Calculated properties

We ran DFT (PBEsol) on As substituting for Se (site 2 of 3) in BaSrGeSe4 (space group P21/m) (1 in 16) (remark: doubtful) and found that its net spin magnetisation per cell is 0.492 Bohr magnetons and its highest spin moment of any atom is 0.152 Bohr magnetons.
We ran DFT (r2SCAN) on a thin film exposing the (100) face of NbPt (about 9 Å thick) and found that its workfunction is 4.7 eV.
We ran DFT (PBEsol) on a neutral Te vacancy (3-fold site) in Hf3PTe3 (space group P21/m) (28-atom cell) and found that its density of electronic states g(E) within roughly 0.4 eV on either side of the Fermi level is 0.432 states/eV per atom.
When Sr2AgAl (space group P21/m) is calculated with DFT (PBEsol), the bulk elastic modulus is 30 GPa.
When a neutral O vacancy (site 3 of 4) in MgZn6O7 (space group Imm2) (28-atom cell) is calculated with r2SCAN+D3(BJ)-ATM, the calculated width of the largest electronic gap close to E_F is 1.613 eV and the calculated HOMO-LUMO energy gap ΔE_HL is 1.613 eV.
When the (110) surface plane of CsFe₂Se₃ (space group Cmcm, No. 63) (14.8 Å film) is calculated with hybrid DFT (HSE06) (remark: doubtful), the workfunction is 3.9 eV.
We ran PET-MAD-S 1.6 (machine-learned potential) on Na5InS4 (space group P21/m) and found that its heat of formation is -1.3 eV/atom.
When Bi substituting for Pb (site 2 of 3) in MgPb3SnS5 (space group Cm) (1 in 9) is calculated with hybrid DFT (HSE06), the calculated width of the largest electronic gap close to E_F is 0.509 eV and the calculated HOMO-LUMO energy gap ΔE_HL is 0.000 eV.